Crystal	Symmetry	Method	Width of the hyperbolic frequency range [eV]	Mean imaginary part of the interband dielectric function from 800 to 2500 nm
CaMg2Au4	Immm	DFT (r2SCAN)	0.00	43